Calculations on PdRb4Sb4 in C2/m with r2SCAN+rVV10 yield a volume of 36.8 Å³ per atom.
As measured, MnS (Fm-3m) has an ordered moment of 5 μB (α, for Mn, low temperature, neutron diffraction). Calculations on rock-salt MnS with r2SCANh yield a largest atomic moment of 4.40 μB, a magnetisation of 0.00 T and a lead of parallel spins over the best other order of -80 meV per magnetic atom.